Computed values

compound; symmetry; system; method; surface formation energy [J m⁻²]
Ga2Pd8Ge; Immm, No. 71; (001) surface, 11.4 Å film; PET-OMAD-S (machine-learned potential); 1.62